crystal, system, functional, remark, result
amorphous SiO2 with 2.1 OSiMe3 and 2.1 OH per nm², "C atom (in C4H8O; bonded to 2 H and 2 C; one of 2 alike) of reacted butanal (turned into C5H11O (with CH3 from the slab, on Si)), coverage 0.69 per nm²", HSE06 ΔSCF on r2SCAN+rVV10 geometries, "not checked against measurements; one small patch, and a learned potential made the glass; the surface is metastable, as it has a lower form; other products may be lower", "core-level C 1s binding-energy shift (relative to C bonded to 2 H and 2 C in gaseous butanal, a mean over 2 such atoms) -1.70 eV"
hydroxylated (-111) face of monoclinic-phase HfO2 bearing 2.3 terminal and 2.3 bridging OH groups per square nanometer, "C atom (in C6H17HfN2; bonded to 3 H and N; one of 2 alike) of the adsorbed product of the step O-Hf(NEtMe)3* → O-HfH(NEtMe)2* + MeN=CHMe (earlier: Hf(NEtMe)4 binds at O-H and loses NEtMe as HNEtMe), 0.76 nm⁻² coverage", PBEsol ΔSCF on r2SCAN+rVV10 geometries, not checked against measurements; the product may have lower forms, "C 1s CLS referenced to C bonded to 3 H and N in free Hf(NMeEt)4, average of 4 like atoms -0.26 eV"